First-principles data

1. IrNiGaBi (Pmn2₁): r²SCAN ΔH_f -0.09 eV atom⁻¹
2. Zr₄CoAu(100) (I422), 6.7-Å-thick slab: PBE average nearest-neighbor distance 2.605 Å, height difference between the highest and lowest nuclei in the film 4.910 Å, shortest nearest-neighbor distance 2.501 Å
3. zinc-blende indium nitride(110), 5.4-Å-thick slab: r²SCAN EA 4.52 eV; vs observed: InN (P63mc): electron affinity = 5.8 eV (approximate)
4. GaLuO₃ (R3): PBEsol lattice parameter a 5.419 Å, c lattice constant 14.01 Å, ρ_calc 8.184 g/cm³, average nearest-neighbor distance 2.013 Å, avg. distance from Lu to its 6 NNs 2.224 Å; vs observed: GaLuO3 (phase not stated): density = 8.8 g/cm³
5. TiTaAl2 (C2/m), neutral Ta-on-Al antisite (next to 4 Al, 4 Ta and 4 Ti), 36-atom cell: r²SCAN DOS near E_F (about ±0.4 eV) 0.568 states/eV per atom
6. GeSc2Te4 (I-4m2), Pb substituting for Sc (site 2 of 2), 10% Pb: PBE calculated widest gap in the density of states around E_F 0.429 eV, calculated electronic gap between occupied and empty levels 0.000 eV
7. Ba3SrSi8 (R32), Zn substituting for Si (site 2 of 2), 1 in 16: PBEsol lattice parameter a 9.402 Å, c lattice constant 11.51 Å, average distance from the dopant site to its 3 nearest neighbors 2.447 Å, change in average atomic volume 0.329 %
8. CsRb3H4 (Pm-3m): PBEsol volume 27.4 A^3/atom